Q: What does transition-state theory on HSE06-D3(BJ)//r2SCAN+rVV10 give for the reaction SiH3CH3(g) + H* → SiH2CH3* + H2(g) (exchange with a surface group; the molecule's Si atom gives one of its own H atoms to the leaving group, and takes the surface's) at a surface Si atom on Si(110) with hydrogen termination (1.25 nm² cell) (remark: not checked against measurements; a lower path may exist)?
A: The lg(r/s⁻¹) per vacant site for reaction from the gas phase at 400 °C and 1 Torr is -13.1, the lg(r/s⁻¹) per vacant site for reaction from the gas phase at 600 °C and 1 Torr is -9.0, the lg(r/s⁻¹) per vacant site for reaction from the gas phase at 800 °C and 1 Torr is -6.5, the lg(r/s⁻¹) per vacant site for reaction from the gas phase at 1000 °C and 1 Torr is -4.6, the lg(k/s⁻¹) for passage over the barrier from the adsorbed state at 400 °C is -5.3 and the lg(k/s⁻¹) for passage over the barrier from the adsorbed state at 600 °C is -1.0.